First-principles data

1. Cd2SiO4 [C2/m]: LDA formation energy -1.9 eV per atom
2. V3Zr3C2N4 [P3m1]: HSE06 density of states within about 0.4 eV of the Fermi level 0.342 states/eV per atom
3. magnesium tin nitride (MgSnN2) [I4_1/amd]: LAK hole mass (harmonic mean over directions) 0.900 m_e
4. Ru2Ni4Al3Ge3 [I4/mmm]: HSE06 calculated band gap 0.0 eV